Calculated properties

WMo (Cmmm), (010) surface, 11.1 Å film by GGA-PBEsol => surface energy 3.3 J/m2
alpha-Fe, (110) surface plane, t_film = 3.9 Å by LDA (remark: doubtful: it includes the strain energy of another functional's geometry) => surface energy 3.2 J/m2; vs measured: Fe (Im-3m): mean surface energy 2 J/m²
ordered Cd0.5Zn0.5S (P3m1), (11-20) surface plane, t_film = 7.9 Å by GGA-PBEsol => surface energy 0.4 J/m2
ordered Ta0.5Nb0.5Sb (Imm2), (100) surface plane, t_film = 3.7 Å by LDA => surface energy 1.6 J/m2
rock-salt InP (Fm-3m), (110) surface, 9.7 Å film by PET-OMat-S (machine-learned potential) => surface energy 0.5 J/m2; vs measured: InP (F-43m): surface energy 0.86 J/m² ((110) face, fracture surface energy)
Ca2PI (R-3m), (11-20) surface, 8.6 Å film by PET-MAD-S 1.6 (machine-learned potential) => surface energy 0.8 J/m2
Pb5S4Se (C2/m), (100) surface, 18.5 Å film by GGA-PBE => surface energy 0.4 J/m2
Ge2Sb2Te5 (Cm), (010) surface plane, t_film = 9.0 Å by MACE-MPA-0 (machine-learned potential) (remark: doubtful: the cell's symmetry or starting geometry may have kept it from a lower structure) => surface energy 0.1 J/m2
ordered Hf0.5Ti0.5GeSi (F222), (110) surface plane, t_film = 6.5 Å by GGA-PBE => surface energy 1.5 J/m2
β-tin-type InSb (I-4m2), (100) surface plane, t_film = 5.8 Å by r2SCAN+SOC (remark: doubtful: it includes the strain energy of another functional's geometry) => surface energy 0.2 J/m2
Nb2BP (P63/mmc), (11-20) surface plane, t_film = 6.7 Å by GGA-PBE => surface energy 2.8 J/m2
HfZrCN (P3m1), (11-20) surface plane, t_film = 6.4 Å by GGA-PBE (remark: doubtful: it includes the strain energy of another functional's geometry) => surface energy 2.8 J/m2